First-principles data

crystal	case	theory	remark	adsorption energy relative to the isolated gas-phase atom (positive = exothermic) [eV]
a single Ti adatom on α-cristobalite SiO2(101) with 4.9 single silanols per nm²	unreacted with the surface	PBEsol	the same calculation in r2SCAN+rVV10 missed its lab check	1.34